Computed values

[the study of doping limits (r²SCAN, against HSE06's band edges)] rhombohedral KScSe₂ in R-3m: p-type doping limit above the VBM = -0.51 eV, n-type doping limit below the conduction band minimum = -0.82 eV, larger of the n-type and p-type doping limits = -0.51 eV
[the study of doping limits (r²SCAN+rVV10, against HSE06's band edges)] LiMgGa3SiTe2Se6 in P1: p-type doping limit above the VBM = 1.01 eV, n-type doping limit below the conduction band minimum = 1.41 eV, lesser of the p-type doping limit above E_V and the n-type doping limit below E_C = 1.01 eV
[the study of doping limits (r²SCAN, against HSE06's band edges)] Li6SbAs in I41/amd: p-type doping limit above the VBM = -0.55 eV, n-type doping limit below the conduction band minimum = 0.24 eV
[the study of doping limits (r²SCAN+rVV10, against HSE06's band edges)] CsAcTe2 in R-3m: p-type doping limit above the VBM = 0.18 eV, n-type doping limit below the conduction band minimum = -0.63 eV